Relaxed structures from a DFT study of these cases:
- tricarbonyl(trimethylenemethane)ruthenium adsorbed on a full inhibitor layer of diethyl disulfide (bound by Et2S2 → 2 C2H5S*; 2.5 per nm²) on bare Ru(0001)
- the reaction Ru(tmm)(CO)3 → Ru(tmm)(CO)2* + CO* (Ru(tmm)(CO)3 = tricarbonyl(trimethylenemethane)ruthenium) at a full inhibitor layer of diethyl disulfide (bound by Et2S2 → 2 C2H5S*; 2.5 per nm²) on bare Ru(0001)
- the reaction Ru(tmm)(CO)3 → C7H5O3Ru* + H* (by C-H scission; Ru(tmm)(CO)3 = tricarbonyl(trimethylenemethane)ruthenium) at a full inhibitor layer of diethyl disulfide (bound by Et2S2 → 2 C2H5S*; 2.5 per nm²) on bare Ru(0001)
- the reaction [C2H5S]* + Ru(tmm)(CO)3 → [C2H5S]Ru(tmm)(CO)2* + CO (Ru(tmm)(CO)3 = tricarbonyl(trimethylenemethane)ruthenium) at a full inhibitor layer of diethyl disulfide (bound by Et2S2 → 2 C2H5S*; 2.5 per nm²) on bare Ru(0001)
- tricarbonyl(trimethylenemethane)ruthenium adsorbed on a full inhibitor layer of diethyl disulfide (bound by Et2S2 → 2 C2H5S*; 2.5 per nm²), less one molecule per cell, on bare Ru(0001)
- the reaction Ru(tmm)(CO)3 → Ru(tmm)(CO)2* + CO* (Ru(tmm)(CO)3 = tricarbonyl(trimethylenemethane)ruthenium) at a full inhibitor layer of diethyl disulfide (bound by Et2S2 → 2 C2H5S*; 2.5 per nm²), less one molecule per cell, on bare Ru(0001)

They can include metastable forms and reference structures, such as a clean host or a free molecule. Learned potentials proposed many of the starting structures, and made any amorphous part.

A slab (C12H30Ru100S6), relaxed in r2SCAN+rVV10 with the first 50 atoms held:
148
Lattice="13.485 0 0 -6.7425 11.6784 0 0 0 25" pbc="T T F"
Ru 0 1.557 6
Ru 2.697 1.557 6
Ru 5.394 1.557 6
Ru 8.091 1.557 6
Ru 10.788 1.557 6
Ru -1.349 3.893 6
Ru 1.348 3.893 6
Ru 4.045 3.893 6
Ru 6.742 3.893 6
Ru 9.439 3.893 6
Ru -2.697 6.229 6
Ru 0 6.229 6
Ru 2.697 6.229 6
Ru 5.394 6.229 6
Ru 8.091 6.229 6
Ru -4.046 8.564 6
Ru -1.349 8.564 6
Ru 1.348 8.564 6
Ru 4.045 8.564 6
Ru 6.742 8.564 6
Ru -5.394 10.9 6
Ru -2.697 10.9 6
Ru 0 10.9 6
Ru 2.697 10.9 6
Ru 5.394 10.9 6
Ru 1.348 0.779 8.126
Ru 4.045 0.779 8.126
Ru 6.742 0.779 8.126
Ru 9.439 0.779 8.126
Ru 12.136 0.779 8.126
Ru 0 3.114 8.126
Ru 2.697 3.114 8.126
Ru 5.394 3.114 8.126
Ru 8.091 3.114 8.126
Ru 10.788 3.114 8.126
Ru -1.349 5.45 8.126
Ru 1.348 5.45 8.126
Ru 4.045 5.45 8.126
Ru 6.742 5.45 8.126
Ru 9.439 5.45 8.126
Ru -2.697 7.786 8.126
Ru 0 7.786 8.126
Ru 2.697 7.786 8.126
Ru 5.394 7.786 8.126
Ru 8.091 7.786 8.126
Ru -4.046 10.121 8.126
Ru -1.349 10.121 8.126
Ru 1.348 10.121 8.126
Ru 4.045 10.121 8.126
Ru 6.742 10.121 8.126
Ru 2.698 1.556 10.23
Ru 5.395 1.557 10.24
Ru 10.799 1.554 10.232
Ru 1.356 3.884 10.245
Ru 6.744 3.896 10.222
Ru 9.438 3.893 10.24
Ru -2.692 6.237 10.228
Ru 8.084 6.236 10.248
Ru 0 10.892 10.228
Ru 5.402 10.894 10.25
Ru 0.003 1.544 10.261
Ru 8.095 1.556 10.256
Ru -1.344 3.897 10.257
Ru 4.039 3.898 10.255
Ru 0 6.221 10.258
Ru 2.698 6.231 10.256
Ru 5.394 6.237 10.255
Ru -4.049 8.564 10.255
Ru -1.36 8.571 10.256
Ru 1.361 8.572 10.251
Ru 4.053 8.567 10.261
Ru 6.741 8.565 10.26
Ru -5.396 10.898 10.257
Ru -2.699 10.902 10.251
Ru 2.708 10.894 10.258
Ru 1.319 0.745 12.345
Ru 12.182 0.748 12.343
Ru 4.041 0.79 12.312
Ru 6.739 0.765 12.308
Ru 9.449 0.773 12.321
Ru 5.401 3.12 12.31
Ru 8.1 3.116 12.312
Ru 10.797 3.109 12.303
Ru 0.008 3.151 12.279
Ru 2.707 3.16 12.341
Ru -1.33 5.413 12.341
Ru 1.347 5.451 12.341
Ru 4.046 5.464 12.294
Ru 6.741 5.505 12.349
Ru 9.447 5.457 12.295
Ru -2.713 7.826 12.346
Ru 0.023 7.77 12.298
Ru 5.418 7.797 12.305
Ru 8.05 7.821 12.299
Ru -4.05 10.077 12.296
Ru -1.39 10.11 12.341
Ru 1.39 10.124 12.33
Ru 4.065 10.077 12.297
Ru 6.751 10.116 12.308
Ru 2.743 7.794 12.356
S 2.688 1.545 14.006
S 10.85 1.584 14.013
S 6.74 3.905 13.994
S -2.749 6.238 14.014
S 0.005 10.896 14
S 1.291 6.989 14.07
H -0.136 2.153 15.417
H -1.047 3.66 15.367
H -3.111 10.877 15.459
H 4.307 4.137 15.554
H -0.26 6.16 15.64
H -3.771 8.479 15.644
H 8.201 1.096 15.708
H 1.662 4.533 15.652
H -4.854 10.952 15.704
C 2.877 1.187 15.808
C 11.242 1.912 15.788
C 6.43 3.907 15.809
H 5.174 5.656 15.766
C -3.17 6.425 15.814
C 0.774 6.488 15.769
C 0.106 11.103 15.829
C -0.955 2.702 15.888
H 9.301 6.035 15.907
H 2.256 11.214 15.88
H -2.068 8.27 16.037
C -3.9 11.369 16.034
H 3.832 1.638 16.091
H 6.415 2.853 16.1
C 5.126 4.616 16.097
H -0.784 11.673 16.108
C 8.137 0.124 16.203
H 10.381 2.454 16.186
C -3.07 7.878 16.225
H 11.309 0.934 16.268
H 2.068 1.714 16.318
H 7.291 4.394 16.271
C 1.667 5.4 16.319
H 0.031 10.098 16.251
H -2.482 5.775 16.36
H 2.694 5.753 16.408
H 0.796 7.397 16.375
H -0.701 2.888 16.936
H -3.763 11.137 17.095
H 4.902 4.596 17.167
H 8.194 0.27 17.286
H 1.322 5.09 17.31
H -3.301 7.991 17.288

A slab (C12H30Ru100S6), relaxed in r2SCAN+rVV10 with the first 50 atoms held:
148
Lattice="13.485 0 0 -6.7425 11.6784 0 0 0 25" pbc="T T F"
Ru 0 1.557 6
Ru 2.697 1.557 6
Ru 5.394 1.557 6
Ru 8.091 1.557 6
Ru 10.788 1.557 6
Ru -1.349 3.893 6
Ru 1.348 3.893 6
Ru 4.045 3.893 6
Ru 6.742 3.893 6
Ru 9.439 3.893 6
Ru -2.697 6.229 6
Ru 0 6.229 6
Ru 2.697 6.229 6
Ru 5.394 6.229 6
Ru 8.091 6.229 6
Ru -4.046 8.564 6
Ru -1.349 8.564 6
Ru 1.348 8.564 6
Ru 4.045 8.564 6
Ru 6.742 8.564 6
Ru -5.394 10.9 6
Ru -2.697 10.9 6
Ru 0 10.9 6
Ru 2.697 10.9 6
Ru 5.394 10.9 6
Ru 1.348 0.779 8.126
Ru 4.045 0.779 8.126
Ru 6.742 0.779 8.126
Ru 9.439 0.779 8.126
Ru 12.136 0.779 8.126
Ru 0 3.114 8.126
Ru 2.697 3.114 8.126
Ru 5.394 3.114 8.126
Ru 8.091 3.114 8.126
Ru 10.788 3.114 8.126
Ru -1.349 5.45 8.126
Ru 1.348 5.45 8.126
Ru 4.045 5.45 8.126
Ru 6.742 5.45 8.126
Ru 9.439 5.45 8.126
Ru -2.697 7.786 8.126
Ru 0 7.786 8.126
Ru 2.697 7.786 8.126
Ru 5.394 7.786 8.126
Ru 8.091 7.786 8.126
Ru -4.046 10.121 8.126
Ru -1.349 10.121 8.126
Ru 1.348 10.121 8.126
Ru 4.045 10.121 8.126
Ru 6.742 10.121 8.126
Ru 8.091 1.56 10.247
Ru 10.79 1.556 10.231
Ru 4.059 3.889 10.24
Ru 6.744 3.895 10.221
Ru 2.699 6.235 10.236
Ru 5.402 6.236 10.247
Ru -4.054 8.573 10.246
Ru 4.049 8.567 10.248
Ru -5.399 10.889 10.242
Ru 0.001 10.893 10.231
Ru 0.001 1.544 10.251
Ru 2.691 1.552 10.25
Ru 5.391 1.561 10.25
Ru -1.354 3.881 10.26
Ru 1.352 3.902 10.257
Ru 9.444 3.893 10.262
Ru -2.696 6.235 10.258
Ru 0.004 6.219 10.262
Ru 8.093 6.237 10.251
Ru -1.362 8.575 10.255
Ru 1.352 8.572 10.265
Ru 6.746 8.565 10.257
Ru -2.711 10.892 10.254
Ru 2.698 10.899 10.251
Ru 5.405 10.897 10.252
Ru 12.156 0.737 12.323
Ru 1.372 0.753 12.349
Ru 4.039 0.778 12.289
Ru 6.746 0.773 12.307
Ru 9.448 0.782 12.313
Ru 0.017 3.143 12.319
Ru 2.697 3.074 12.304
Ru 5.365 3.098 12.33
Ru 8.083 3.121 12.32
Ru -1.362 5.466 12.322
Ru 1.352 5.45 12.331
Ru 4.046 5.459 12.297
Ru 6.745 5.513 12.34
Ru 9.441 5.465 12.294
Ru -0.009 7.772 12.31
Ru 2.722 7.821 12.335
Ru 5.44 7.825 12.297
Ru 8.076 7.789 12.299
Ru -4.05 10.109 12.298
Ru -1.396 10.131 12.334
Ru 1.398 10.11 12.344
Ru 4.062 10.077 12.293
Ru 6.744 10.117 12.303
Ru 10.775 3.152 12.35
Ru -2.735 7.784 12.354
S 10.81 1.498 14.007
S 6.719 3.935 13.987
S 2.791 6.287 14.046
S -0.016 10.902 14.001
S 1.43 2.287 14.08
S -1.412 6.971 14.081
H 4.217 1.945 15.092
H 3.342 0.441 15.413
H 3.296 8.882 15.405
H -0.15 4.748 15.523
H -2.515 5.607 15.681
H 4.414 6.676 15.74
C 10.896 1.158 15.824
C 3.494 1.466 15.762
C 2.188 2.229 15.768
C 6.799 3.986 15.835
C -1.653 6.268 15.778
C 3.326 6.761 15.761
C -0.159 10.999 15.842
H 11.346 0.166 15.893
H 8.855 3.37 15.915
H -1.915 9.755 15.943
H 6.076 0.265 16.044
H 7.705 2.039 15.976
H 1.781 8.248 16.04
H -0.784 2.303 16.076
H 2.314 3.275 16.056
H 6.983 5.029 16.092
C 2.867 8.162 16.107
H -0.398 8.88 16.139
H 9.865 1.113 16.177
H 5.805 3.697 16.183
C -0.405 5.542 16.23
H 0.867 11.054 16.213
C 7.891 3.058 16.321
H 0.443 6.227 16.287
H 1.444 1.763 16.417
H 11.23 3.202 16.425
H 2.916 6.004 16.434
H -1.912 7.106 16.428
C -0.917 9.808 16.384
C 11.708 2.226 16.521
H 3.911 1.432 16.774
H 3.178 8.423 17.123
H -0.56 5.1 17.219
H 7.947 3.06 17.414
H -1.01 9.882 17.472
H 11.814 1.995 17.585

A slab (C19H36O3Ru101S6), relaxed in r2SCAN+rVV10 with the first 50 atoms held:
165
Lattice="13.485 0 0 -6.7425 11.6784 0 0 0 25" pbc="T T F"
Ru 0 1.557 6
Ru 2.697 1.557 6
Ru 5.394 1.557 6
Ru 8.091 1.557 6
Ru 10.788 1.557 6
Ru -1.349 3.893 6
Ru 1.348 3.893 6
Ru 4.045 3.893 6
Ru 6.742 3.893 6
Ru 9.439 3.893 6
Ru -2.697 6.229 6
Ru 0 6.229 6
Ru 2.697 6.229 6
Ru 5.394 6.229 6
Ru 8.091 6.229 6
Ru -4.046 8.564 6
Ru -1.349 8.564 6
Ru 1.348 8.564 6
Ru 4.045 8.564 6
Ru 6.742 8.564 6
Ru -5.394 10.9 6
Ru -2.697 10.9 6
Ru 0 10.9 6
Ru 2.697 10.9 6
Ru 5.394 10.9 6
Ru 1.348 0.779 8.126
Ru 4.045 0.779 8.126
Ru 6.742 0.779 8.126
Ru 9.439 0.779 8.126
Ru 12.136 0.779 8.126
Ru 0 3.114 8.126
Ru 2.697 3.114 8.126
Ru 5.394 3.114 8.126
Ru 8.091 3.114 8.126
Ru 10.788 3.114 8.126
Ru -1.349 5.45 8.126
Ru 1.348 5.45 8.126
Ru 4.045 5.45 8.126
Ru 6.742 5.45 8.126
Ru 9.439 5.45 8.126
Ru -2.697 7.786 8.126
Ru 0 7.786 8.126
Ru 2.697 7.786 8.126
Ru 5.394 7.786 8.126
Ru 8.091 7.786 8.126
Ru -4.046 10.121 8.126
Ru -1.349 10.121 8.126
Ru 1.348 10.121 8.126
Ru 4.045 10.121 8.126
Ru 6.742 10.121 8.126
Ru -0.016 1.552 10.247
Ru 2.704 1.552 10.245
Ru -1.36 3.904 10.231
Ru 1.347 3.898 10.234
Ru 4.049 3.898 10.246
Ru 6.737 3.904 10.242
Ru 0.006 6.221 10.245
Ru 2.696 6.234 10.231
Ru 8.085 6.233 10.23
Ru -4.053 8.547 10.236
Ru -1.358 8.559 10.246
Ru 1.364 8.567 10.248
Ru 4.045 8.569 10.247
Ru -5.396 10.893 10.243
Ru -2.693 10.9 10.235
Ru 0.014 10.89 10.233
Ru 5.392 10.901 10.229
Ru 5.383 1.559 10.258
Ru 8.097 1.557 10.253
Ru 10.789 1.568 10.251
Ru 9.431 3.894 10.277
Ru -2.704 6.238 10.265
Ru 5.419 6.233 10.27
Ru 6.752 8.563 10.252
Ru 2.697 10.892 10.259
Ru 12.136 0.743 12.291
Ru 1.325 0.788 12.297
Ru 4.053 0.776 12.326
Ru 6.745 0.774 12.3
Ru 9.46 0.81 12.324
Ru 0.017 3.117 12.292
Ru 2.69 3.098 12.309
Ru 5.364 3.103 12.3
Ru 8.087 3.09 12.315
Ru 10.783 3.11 12.329
Ru -1.35 5.429 12.279
Ru 9.504 5.432 12.334
Ru 1.345 5.455 12.311
Ru 4.05 5.457 12.318
Ru -2.648 7.77 12.342
Ru -0.033 7.758 12.305
Ru 2.709 7.802 12.327
Ru 5.407 7.794 12.28
Ru -4.053 10.112 12.327
Ru -1.346 10.123 12.283
Ru 1.38 10.107 12.332
Ru 4.075 10.094 12.307
Ru 8.105 7.866 12.419
Ru 6.712 10.103 12.396
Ru 6.723 5.465 12.486
C 8.159 6.342 13.7
S 2.647 6.268 14.033
S -0.009 10.891 13.99
S 1.305 2.399 14.051
S 6.568 3.793 14.068
S 10.368 1.852 14.246
C 5.508 10.609 14.17
C -3.783 10.959 14.187
S -1.305 7.564 14.297
H 4.452 10.2 14.281
H 12.162 0.017 14.369
H -1.712 5.108 14.452
O 3.66 0.173 14.606
Ru -5.156 9.577 14.591
O 8.768 5.959 14.689
H 5.946 7.945 14.902
H -0.134 5.63 15.068
C -1.196 5.876 15.065
C 6.331 10.049 15.274
H 9.226 3.623 15.419
H 4.818 4.397 15.519
C 6.487 8.661 15.516
H 8.374 2.075 15.577
C 9.351 2.56 15.628
H 0.526 0.258 15.727
C 5.809 3.994 15.746
C 1.044 2.85 15.821
H 0.852 3.925 15.805
C 2.35 6.591 15.83
C -0.014 10.78 15.828
H 1.414 7.157 15.852
H 3.685 8.281 15.928
H 1.779 9.602 15.934
C -4.18 8.849 15.982
C -6.234 10.884 15.98
H 2.069 11.335 15.997
H 0.122 2.344 16.12
H 5.698 2.974 16.121
H -0.692 9.956 16.062
H 6.291 0.038 16.178
H 3.131 2.991 16.324
H 2.193 5.615 16.296
H 6.727 5.88 16.254
C 1.395 10.544 16.329
H -2.877 6.012 16.416
H 4.418 6.757 16.426
C -1.798 5.871 16.457
C 3.5 7.345 16.456
H 6.731 8.329 16.518
H 2.432 1.409 16.645
C 2.235 2.48 16.678
C 6.601 4.884 16.677
C 10.059 2.303 16.943
H 11.046 2.769 16.95
H 7.596 4.484 16.871
H -1.583 4.917 16.945
O -3.594 8.443 16.893
H -5.978 10.637 17.004
H 10.194 1.235 17.126
H -1.374 6.674 17.065
H 1.41 10.502 17.422
H 3.273 7.576 17.501
H 6.072 4.971 17.631
H 2.051 2.773 17.715
H 9.484 2.723 17.773

A slab (C19H36O3Ru101S6), relaxed in r2SCAN+rVV10 with the first 50 atoms held:
165
Lattice="13.485 0 0 -6.7425 11.6784 0 0 0 25" pbc="T T F"
Ru 0 1.557 6
Ru 2.697 1.557 6
Ru 5.394 1.557 6
Ru 8.091 1.557 6
Ru 10.788 1.557 6
Ru -1.349 3.893 6
Ru 1.348 3.893 6
Ru 4.045 3.893 6
Ru 6.742 3.893 6
Ru 9.439 3.893 6
Ru -2.697 6.229 6
Ru 0 6.229 6
Ru 2.697 6.229 6
Ru 5.394 6.229 6
Ru 8.091 6.229 6
Ru -4.046 8.564 6
Ru -1.349 8.564 6
Ru 1.348 8.564 6
Ru 4.045 8.564 6
Ru 6.742 8.564 6
Ru -5.394 10.9 6
Ru -2.697 10.9 6
Ru 0 10.9 6
Ru 2.697 10.9 6
Ru 5.394 10.9 6
Ru 1.348 0.779 8.126
Ru 4.045 0.779 8.126
Ru 6.742 0.779 8.126
Ru 9.439 0.779 8.126
Ru 12.136 0.779 8.126
Ru 0 3.114 8.126
Ru 2.697 3.114 8.126
Ru 5.394 3.114 8.126
Ru 8.091 3.114 8.126
Ru 10.788 3.114 8.126
Ru -1.349 5.45 8.126
Ru 1.348 5.45 8.126
Ru 4.045 5.45 8.126
Ru 6.742 5.45 8.126
Ru 9.439 5.45 8.126
Ru -2.697 7.786 8.126
Ru 0 7.786 8.126
Ru 2.697 7.786 8.126
Ru 5.394 7.786 8.126
Ru 8.091 7.786 8.126
Ru -4.046 10.121 8.126
Ru -1.349 10.121 8.126
Ru 1.348 10.121 8.126
Ru 4.045 10.121 8.126
Ru 6.742 10.121 8.126
Ru -0.007 1.543 10.243
Ru 2.702 1.553 10.244
Ru 8.094 1.559 10.25
Ru 10.792 1.565 10.239
Ru -1.368 3.905 10.243
Ru 1.351 3.895 10.235
Ru 4.045 3.896 10.248
Ru 6.745 3.888 10.225
Ru 9.442 3.891 10.244
Ru -2.694 6.242 10.247
Ru 2.697 6.233 10.232
Ru 8.087 6.237 10.23
Ru -4.047 8.536 10.222
Ru 1.361 8.571 10.246
Ru 4.049 8.565 10.237
Ru -5.399 10.902 10.231
Ru -2.686 10.898 10.236
Ru 0.005 10.888 10.233
Ru 5.412 10.901 10.25
Ru 5.385 1.564 10.26
Ru 0.005 6.221 10.255
Ru 5.4 6.224 10.269
Ru -1.368 8.562 10.268
Ru 6.77 8.573 10.273
Ru 2.698 10.894 10.264
Ru 1.322 0.779 12.301
Ru 4.054 0.778 12.317
Ru 6.746 0.769 12.3
Ru 9.438 0.779 12.318
Ru 12.144 0.763 12.322
Ru 0.014 3.135 12.297
Ru 2.686 3.083 12.306
Ru 5.364 3.104 12.313
Ru 8.069 3.112 12.314
Ru 10.791 3.119 12.326
Ru -1.348 5.458 12.285
Ru 1.348 5.451 12.31
Ru 4.041 5.454 12.316
Ru 6.745 5.471 12.326
Ru -0.015 7.748 12.3
Ru 2.692 7.803 12.313
Ru 5.426 7.798 12.291
Ru 8.135 7.796 12.328
Ru -4.048 10.132 12.31
Ru -1.351 10.124 12.299
Ru 1.378 10.111 12.345
Ru 4.047 10.106 12.278
Ru 9.443 5.458 12.432
Ru -2.697 7.756 12.405
Ru 6.718 10.042 12.421
S 10.799 1.561 14.013
S 1.32 2.363 14.044
S 6.678 3.829 14.017
S 2.649 6.288 14.038
S -0.014 10.92 14.012
H 5.167 8.219 14.149
C 5.596 9.281 14.139
C -3.776 10.925 14.137
C 9.371 5.408 14.283
S -1.229 7.331 14.263
H 4.712 9.923 14.378
O 3.614 0.157 14.604
Ru -4.92 9.336 14.576
H -1.645 4.946 14.835
H 0.04 5.428 15.013
C -0.988 5.729 15.222
H 6.797 7.12 15.203
C 6.539 9.263 15.291
O 9.31 5.337 15.443
H 6.858 11.402 15.38
H 3.361 3.767 15.565
C 7.113 8.033 15.698
C 6.652 3.423 15.825
C 2.343 6.706 15.815
H 1.354 7.168 15.81
H 3.4 8.578 15.806
C 7.157 10.449 15.809
C -0.087 11.185 15.836
C 10.733 1.663 15.852
H 6.025 2.533 15.888
C 1.55 2.644 15.859
H 7.325 0.348 16.027
H 3.62 2.076 15.988
C -3.767 8.942 15.964
H -1.118 11.491 16.025
H 2.838 11.527 16.018
H 9.948 2.392 16.066
H 7.681 3.166 16.078
H 0.881 3.474 16.1
H 11.694 2.085 16.156
C 2.996 2.946 16.187
H 5.182 4.942 16.262
H 4.398 7.205 16.3
H 1.313 9.622 16.33
H 4.568 11.309 16.307
H 1.189 1.738 16.351
H 2.298 5.757 16.355
C 3.399 7.639 16.364
H -0.386 9.122 16.368
C 10.467 0.304 16.465
C 0.302 9.936 16.595
C 6.132 4.576 16.654
H 6.846 5.398 16.656
C -1.242 5.976 16.696
H 7.501 7.928 16.703
O -3.041 8.756 16.846
H -6.021 10.465 16.85
H -2.276 6.262 16.876
H -0.599 6.768 17.087
H 3.093 3.223 17.241
H -1.037 5.059 17.258
H 3.19 7.863 17.414
H 10.304 0.398 17.542
H 5.975 4.252 17.686
H 0.267 10.129 17.671

A slab (C12H30Ru100S6), relaxed in r2SCAN+rVV10 with the first 50 atoms held:
148
Lattice="13.485 0 0 -6.7425 11.6784 0 0 0 25" pbc="T T F"
Ru 0 1.557 6
Ru 2.697 1.557 6
Ru 5.394 1.557 6
Ru 8.091 1.557 6
Ru 10.788 1.557 6
Ru -1.349 3.893 6
Ru 1.348 3.893 6
Ru 4.045 3.893 6
Ru 6.742 3.893 6
Ru 9.439 3.893 6
Ru -2.697 6.229 6
Ru 0 6.229 6
Ru 2.697 6.229 6
Ru 5.394 6.229 6
Ru 8.091 6.229 6
Ru -4.046 8.564 6
Ru -1.349 8.564 6
Ru 1.348 8.564 6
Ru 4.045 8.564 6
Ru 6.742 8.564 6
Ru -5.394 10.9 6
Ru -2.697 10.9 6
Ru 0 10.9 6
Ru 2.697 10.9 6
Ru 5.394 10.9 6
Ru 1.348 0.779 8.126
Ru 4.045 0.779 8.126
Ru 6.742 0.779 8.126
Ru 9.439 0.779 8.126
Ru 12.136 0.779 8.126
Ru 0 3.114 8.126
Ru 2.697 3.114 8.126
Ru 5.394 3.114 8.126
Ru 8.091 3.114 8.126
Ru 10.788 3.114 8.126
Ru -1.349 5.45 8.126
Ru 1.348 5.45 8.126
Ru 4.045 5.45 8.126
Ru 6.742 5.45 8.126
Ru 9.439 5.45 8.126
Ru -2.697 7.786 8.126
Ru 0 7.786 8.126
Ru 2.697 7.786 8.126
Ru 5.394 7.786 8.126
Ru 8.091 7.786 8.126
Ru -4.046 10.121 8.126
Ru -1.349 10.121 8.126
Ru 1.348 10.121 8.126
Ru 4.045 10.121 8.126
Ru 6.742 10.121 8.126
Ru 2.692 1.551 10.25
Ru 5.386 1.564 10.242
Ru 8.093 1.559 10.243
Ru 10.794 1.558 10.228
Ru 1.351 3.897 10.248
Ru 6.743 3.895 10.222
Ru 2.698 6.232 10.236
Ru -4.054 8.569 10.244
Ru 4.05 8.566 10.249
Ru -5.397 10.883 10.238
Ru 0.001 10.889 10.23
Ru 2.7 10.896 10.248
Ru -0.004 1.545 10.252
Ru -1.351 3.888 10.27
Ru 4.055 3.897 10.251
Ru 9.441 3.896 10.254
Ru -2.703 6.241 10.257
Ru 0.003 6.227 10.253
Ru 5.399 6.235 10.261
Ru 8.091 6.235 10.255
Ru -1.359 8.568 10.26
Ru 1.356 8.569 10.258
Ru 6.747 8.562 10.26
Ru -2.711 10.886 10.258
Ru 5.404 10.896 10.252
Ru 12.156 0.734 12.331
Ru 1.368 0.753 12.338
Ru 4.043 0.782 12.288
Ru 6.745 0.772 12.295
Ru 9.445 0.779 12.313
Ru 0.02 3.13 12.322
Ru 2.705 3.071 12.314
Ru 5.375 3.094 12.33
Ru 8.092 3.113 12.311
Ru 10.776 3.154 12.338
Ru -1.364 5.443 12.292
Ru 1.332 5.453 12.321
Ru 4.045 5.457 12.321
Ru 9.449 5.471 12.289
Ru -0.046 7.759 12.318
Ru 2.707 7.822 12.335
Ru 5.441 7.828 12.302
Ru 8.083 7.789 12.305
Ru -4.056 10.112 12.298
Ru -1.395 10.133 12.34
Ru 1.397 10.114 12.348
Ru 4.055 10.071 12.294
Ru 6.747 10.114 12.302
Ru 6.748 5.504 12.353
Ru -2.704 7.773 12.366
S 10.805 1.555 13.99
S 6.742 3.89 13.99
S 2.661 6.271 14.017
S 0.007 10.939 14.004
S 1.431 2.269 14.075
S -1.371 7.556 14.289
H -1.256 5.031 14.395
H 9.884 5.72 15.044
C -1.451 5.877 15.088
H 4.086 1.664 15.228
H 3.144 0.173 15.346
H 3.259 8.788 15.408
H 4.44 4.115 15.742
H 3.14 11.102 15.742
C 3.305 1.154 15.803
C 10.767 1.383 15.822
C 2.028 1.966 15.799
C 6.567 3.812 15.821
C -2.784 5.673 15.776
H -0.611 5.861 15.789
C 2.56 6.796 15.788
H 4.54 7.668 15.839
H 4.898 11.09 15.847
C 0.095 11.312 15.811
H 7.694 0.304 15.914
H 1.514 7.081 15.924
H 5.921 0.188 16.026
H 5.372 5.591 15.982
H 9.875 1.925 16.149
H 6.541 2.745 16.058
C 3.506 7.944 16.055
H 11.656 1.903 16.188
H 2.158 2.956 16.244
H 7.477 4.254 16.233
C 3.998 11.597 16.202
H 1.21 1.449 16.306
C 5.31 4.536 16.251
H 10.669 4.69 16.256
H 2.776 5.911 16.39
H 1.131 9.506 16.366
H -2.963 6.445 16.529
H -0.627 9.39 16.47
C 0.225 10.051 16.637
H 3.654 1.009 16.831
H 3.439 8.26 17.101
H 5.17 4.453 17.332
H 3.931 11.481 17.287
H 0.276 10.302 17.701
